DFT (PBEsol) predicts that the (100) surface of LaCoNiP2 (I-4m2) (3.8 Å film) has a density of states within about 0.2 eV of the Fermi level of 0.450 states/eV per atom and a largest spin moment on one atom of 0.000 μB.
hybrid DFT (HSE06) predicts that Ti2WNi (P4/mmm, tetragonal) has a density of states within about 0.2 eV of the Fermi level of 0.631 states/eV per atom and a mean Fermi velocity of 4.711 10⁵ m/s.
DFT (PBEsol) gives a (10-10)-cut slab of MgLaCu2 (thickness t ≈ 8 Å) a density of states within about 0.2 eV of the Fermi level of 0.727 states/eV per atom.
DFT (r2SCAN) gives the CaPtP (110) surface (P2_13, cubic) (film thickness 8.7 Å) a density of states within about 0.2 eV of the Fermi level of 0.312 states/eV per atom.
DFT (PBEsol) predicts that the FeIr2Rh (100) surface (I4/mmm, tetragonal) (film thickness 3.8 Å) has a density of states within about 0.2 eV of the Fermi level of 1.409 states/eV per atom, a spin polarisation near the Fermi level of -6.62 % and a largest spin moment on one atom of 2.646 μB.
SG4 gives the (010) surface of Sc6ZnAl5 (Cmmm) (21.2 Å film) a density of states within about 0.2 eV of the Fermi level of 0.533 states/eV per atom.
HLE17 gives the BaPdAg2 (11-20) surface (R-3m, rhombohedral) (film thickness 9.3 Å) a density of states within about 0.2 eV of the Fermi level of 0.552 states/eV per atom.
hybrid DFT (HSE06) predicts that YbRu2Si2 (I4/mmm, tetragonal) has a density of states within about 0.2 eV of the Fermi level of 0.273 states/eV per atom.
r²SCAN+SOC predicts that the (100) surface of Pt4Sn (I4/m) (9.4 Å film) has a density of states within about 0.2 eV of the Fermi level of 0.728 states/eV per atom.
BEEF-vdW gives the Co4Pd (10-11) surface (P-3m1, trigonal) (film thickness 8.8 Å) a density of states within about 0.2 eV of the Fermi level of 1.032 states/eV per atom, a spin polarisation near the Fermi level of -73.17 % and a largest spin moment on one atom of 1.889 μB.
DFT (PBEsol) predicts that MgMnSi (P4/nmm, tetragonal) has a density of states within about 0.2 eV of the Fermi level of 0.530 states/eV per atom, a spin polarisation near the Fermi level of -8.61 %, a shear modulus (Hill average) of 54.02 GPa, a Young's modulus (Hill average) of 137.4 GPa, an elastic constant C11 of 159.3 GPa and an elastic constant C12 of 93.33 GPa.
DFT (r2SCAN) gives the (001) surface of TaGe (P213) (5.1 Å film) a density of states within about 0.2 eV of the Fermi level of 0.551 states/eV per atom.
AM05 gives the Co4PdNi (110) surface (Amm2, orthorhombic) (film thickness 6.4 Å) a density of states within about 0.2 eV of the Fermi level of 1.185 states/eV per atom, a spin polarisation near the Fermi level of -70.69 % and a largest spin moment on one atom of 1.900 μB.
DFT (r2SCAN) predicts that the (010) surface of Ta3W2Mo3 (Immm) (11.2 Å film) (remark: doubtful) has a density of states within about 0.2 eV of the Fermi level of 0.584 states/eV per atom.
DFT (r2SCAN) predicts that the (10-11) surface of NiCu (R-3m) (6.4 Å film) has a density of states within about 0.2 eV of the Fermi level of 0.678 states/eV per atom, a spin polarisation near the Fermi level of -51.74 % and a largest spin moment on one atom of 0.820 μB.
DFT (LDA) gives the ScAu3 (100) surface (Pmmn, orthorhombic) (film thickness 4.8 Å) a density of states within about 0.2 eV of the Fermi level of 0.507 states/eV per atom.
rVV10 predicts that the LaRhPdP2 (100) surface (P4/nmm, tetragonal) (film thickness 8.4 Å) has a density of states within about 0.2 eV of the Fermi level of 0.621 states/eV per atom.
DFT (PBEsol) predicts that the SnAs (10-10) surface (P6_3/mmc, hexagonal) (film thickness 6.9 Å) (remark: doubtful) has a density of states within about 0.2 eV of the Fermi level of 0.396 states/eV per atom.
DFT (PBEsol) gives the Ta2Pt4Ni3 (001) surface (C2/m, monoclinic) (film thickness 15.1 Å) a density of states within about 0.2 eV of the Fermi level of 0.867 states/eV per atom.
r²SCAN+D3(BJ) predicts that the H2V2O5 (100) surface (C2/m, monoclinic) (film thickness 11.9 Å) has a density of states within about 0.2 eV of the Fermi level of 0.396 states/eV per atom, a spin polarisation near the Fermi level of 100 % and a largest spin moment on one atom of 1.167 μB.
HSEsol predicts that the Ba3CaMg (001) surface (Cmcm, orthorhombic) (film thickness 9.3 Å) has a density of states within about 0.2 eV of the Fermi level of 1.193 states/eV per atom.
r²SCAN+SOC predicts that MnP-type PdGe (Pnma) has a density of states within about 0.2 eV of the Fermi level of 0.251 states/eV per atom.
EV93 predicts that the ZrTi2Nb6 (100) surface (C2/m, monoclinic) (film thickness 9.6 Å) has a density of states within about 0.2 eV of the Fermi level of 1.393 states/eV per atom.
DFT (r2SCAN) gives the (110) surface of NiAl4 (I4/mmm) (7.8 Å film) (remark: doubtful) a density of states within about 0.2 eV of the Fermi level of 0.524 states/eV per atom.
DFT (r2SCAN) gives the (100) surface of VMn2Al5 (I4/mmm) (9.5 Å film) (remark: doubtful) a density of states within about 0.2 eV of the Fermi level of 0.378 states/eV per atom, a spin polarisation near the Fermi level of -20.33 % and a largest spin moment on one atom of 3.472 μB.
r²SCAN+SOC predicts that the (11-20) surface of Hf3RhS6 (R-3) (9.1 Å film) has a density of states within about 0.2 eV of the Fermi level of 0.282 states/eV per atom.
hybrid DFT (HSE06) predicts that the (311) surface of L12 Fe3Ga (Pm-3m) (5.4 Å film) has a density of states within about 0.2 eV of the Fermi level of 0.298 states/eV per atom, a spin polarisation near the Fermi level of -24.46 % and a largest spin moment on one atom of 3.255 μB.
DFT (PBEsol) predicts that the Ti4TaCo5 (101) surface (P4/mmm, tetragonal) (film thickness 11.4 Å) has a density of states within about 0.2 eV of the Fermi level of 0.939 states/eV per atom, a spin polarisation near the Fermi level of 18.56 % and a largest spin moment on one atom of 0.718 μB.
hybrid DFT (HSE06) predicts that the (10-10) surface of ZrNi3Zn2 (P-3m1) (7.2 Å film) has a density of states within about 0.2 eV of the Fermi level of 0.359 states/eV per atom.
DFT (r2SCAN) gives the PdAu3In2 (001) surface (C2/m, monoclinic) (film thickness 8.9 Å) (remark: doubtful) a density of states within about 0.2 eV of the Fermi level of 0.318 states/eV per atom.
DFT (LDA) gives a nanosheet of FeNiSe4 (C2/m, monoclinic) (1 monolayer) a density of states within about 0.2 eV of the Fermi level of 0.572 states/eV per atom, a spin polarisation near the Fermi level of -54.40 % and a largest spin moment on one atom of 1.494 μB.
DFT (r2SCAN) gives the BaCu2GaS4 (100) surface (I-42m, tetragonal) (film thickness 9.5 Å) (remark: doubtful: the cell's symmetry or starting geometry may have kept it from a lower structure) a density of states within about 0.2 eV of the Fermi level of 0.642 states/eV per atom.